Calculated properties

Calculations on BHOC(CF3)(CHC(CF3)(O))* on Ru(0001) with rev-vdW-DF2 (remark: some starts fell apart, so it may be short-lived) yield a longest O-C bond length within the adsorbate of 1.43 Å, a longest C-C bond length within the adsorbate of 1.53 Å and a longest C-F bond length within the adsorbate of 1.37 Å.